We ran DFT-r2SCAN on neutral antisite Ti on the Ta sublattice in MoTa2Ti6 (#147) (27-site supercell) and found that its mean radial shift ⟨Δr⟩ of the defect's first neighbours (negative if inward) is -0.013 Å and its largest displacement of a host atom is 0.026 Å.
When a neutral missing Al atom (site 2 of 4) in Al4Pt2TaTi (#25) (32-site supercell) is calculated with DFT-r2SCAN, the mean radial shift ⟨Δr⟩ of the defect's first neighbours (negative if inward) is -0.035 Å and the largest displacement of a host atom is 0.065 Å.